HSE06 gives Li3PaO4 (I4/mmm) (temperature: 50) a lattice thermal conductivity along the most conductive direction at 50 K from the Boltzmann transport equation with HSE06 of 7.44 W/(m K), a mean phonon thermal conductivity κ_ph at 50 K for isotopically pure material (Boltzmann transport, HSE06) of 6.01 W/(m K), a four-phonon scattering rate normalized to the total rate for heat-carrying phonons at 50 K (BTE at the HSE06 level) of 27.7 %, a phonon mean-free-path at a normalised accumulated thermal conductivity of 0.5 at 50 K (Peierls–Boltzmann equation, HSE06) of 139.2 nm, an a-axis lattice thermal conductivity at 50 K (BTE, HSE06) of 7.44 W/(m K) and a lattice thermal conductivity along the b axis at 50 K from the Boltzmann transport equation with HSE06 of 7.44 W/(m K).